DFT results

* LiTi<sub>6</sub>N<sub>7</sub> [R-3, #148]: DFT (r2SCAN) ρ<sub>calc</sub> 4.99 g/cm^3, energy relative to competing phases -7 meV per atom, energy of cohesion 6.37 eV/atom, density of states at the Fermi energy 0.29 per eV per atom
* CaSiN<sub>2</sub> [Pbca, #61]: DFT (r2SCAN) bulk modulus K 147 GPa